{"compound": "atomic H adsorbed on Ni-terminated δ-Ni2Si(100) (axes b < a < c) precovered with 9.6 SiCl per nm²", "system": "1.05 nm² of surface per periodic cell", "method": "rev-vdW-DF2", "remark": "an adsorbed state may be short-lived", "nearest-neighbour H_ads–Ni_surf distance [angstrom]": 1.55, "nearest-neighbour H_ads–Si_surf distance [angstrom]": 1.78}
{"compound": "CH4 adsorbate on the clean (100) surface of nickel", "system": "undissociated, 1.04 molecules/nm²", "method": "r2SCAN+rVV10", "shortest interfacial H-Ni bond, adsorbate H to substrate Ni [angstrom]": 1.99, "maximum change in C–H bond length upon adsorption [angstrom]": 0.024}